DFT results

r²SCAN+rVV10 predicts that a free-standing ZrO2 slab (parent phase: monoclinic P21/c, orientation: (111), cation layers: 5) (surface loading of 1 H2O for every 49 Å² of each face) (remark: not checked against measurements; sensitive to the arrangement of H; the k-mesh can miss a band edge) has an electron affinity from the bulk CBM, averaged over both surfaces of 2.91 eV.
r²SCAN+rVV10 gives a free-standing (010) film of 6 cation layers cut from polar orthorhombic (Pca21) HfO2 (polar axis c, with 2 H2O taken up on each face per 26 Å² cell) (remark: not checked against measurements; sensitive to the arrangement of H; the k-mesh can miss a band edge) an electron affinity from the bulk CBM, averaged over both surfaces of 2.25 eV.
r²SCAN+rVV10 predicts that an unsupported (001) thin film of brookite-phase TiO2 with 6 cation layers (hkl for a 9.2 × 5.4 × 5.1 Å cell, ε_biax = +2%, bare) (remark: not checked against measurements; the k-mesh can miss a band edge) has an electron affinity from the bulk CBM, averaged over both surfaces of 4.67 eV.
one-shot HSE06 on r²SCAN+rVV10 orbitals and geometries gives a free-standing (210) film of 8 cation layers cut from antipolar orthorhombic (Pbca) Hf0.5Zr0.5O2 (indexed on a 10.0 × 5.2 × 5.1 Å cell, Hf and Zr in alternate planes, bare) (remark: not checked against measurements; the k-mesh can miss a band edge) an electron affinity from the bulk band edge for the surface with the higher vacuum level of 1.34 eV and an electron affinity χ of the lower-E_vac face, referenced to the bulk conduction band minimum of 1.23 eV.
r²SCAN+rVV10 predicts that a free-standing (001) film of 4 cation layers cut from θ (C2/m) Al2O3 (indexed on a 11.8 × 2.9 × 5.6 Å cell, bare) (remark: not checked against measurements; it may have no barrier to the lower form; only metastable; the k-mesh can miss a band edge) has an electron affinity from the bulk CBM, averaged over both surfaces of 2.12 eV.